DFT results

a-Si3N4 terminated by F (4.3 nm⁻²) and NH (4.3 nm⁻²), C atom (in C2H3O2; bonded to 2 O and C) of reacted acetic acid (split into C2H3O2 (on Si) and H (on N)), coverage 0.86 per nm² by PBEsol ΔSCF on r²SCAN+rVV10 geometries (remark: its lab check passed, but had no case like this; one small patch, and a learned potential made the glass; the surface is metastable, as it has a lower form; other products may be lower; less sure, as electrons probably drifted into a level that the hole pulls down) → C 1s core-level binding energy (CLBE, from the surface's pre-adsorption vacuum level, aligned to one measured peak) 293.87 eV